Computed values

Ge3Si2 in R-3m; PET-OMAD-S (machine-learned potential); V/N: 21.5 Å3/atom
Li2CdSn in F-43m; HSE06 hybrid DFT; V/N: 19.4 Å3/atom